Calculated properties

With GLLB-SC, we obtain for ordered Zn₀.₅Cd₀.₅Te in P3m1, #156 (-2.25% [112̄0] uniaxial strain, lateral dimensions fixed) a calculated VBM–CBM gap of 1.20 eV.